First-principles data

Task: estimate the r2SCAN+rVV10 result for the reaction W-O + HCl → W-Cl + H-O of one molecule with one W-O bond in amorphous WO3 (at one 1.69 Å bond picked as typical, with the attacked W bonded to 5 O, and the leaving O to 1 W) (remark: this method missed its lab check on reaction energies; a learned potential made the glass; its cells are open ones, with large voids; the search is unsure in glasses with a metal; the attacked bond doesn't fully break).
Answer: E(product) − E(empty glass) − E(free molecule) -0.25 eV